Simulation summary

C38-type manganese aluminum germanide(001) surface, 5.8 Å thick film
functional: LDA
magnetic moment: 0.76 μB per atom

monoclinic Pt3TeSe5 (Cm, #8), neutral tellurium on the platinum site (next to 5 Se and 1 Te), calculated in a cell of 27 atoms
functional: PBE+D3(BJ)
mean outward shift of the defect site's first shell of neighbours: 0.232 Å
largest shift of a host atom: 0.275 Å